Formula	Symmetry	Theory	Formation energy per atom [eV/atom]
rhombohedral Bi	R-3m	r2SCAN+rVV10	0.0